DFT results

When RuPtAgAl (P-43m) is calculated with r2SCAN, the average DOS within approximately ±0.4 eV of the Fermi level is 0.631 states/eV per atom and the electron spin polarization in an energy window around E_F is -30.64 %.
When Br6 Ge1 Rb2 Sn1 (P4/mmm) is calculated with PET-OMAD-S+D3(BJ) (machine-learned potential) (remark: without LO-TO splitting), the highest optical phonon frequency at Γ is 165 cm-1.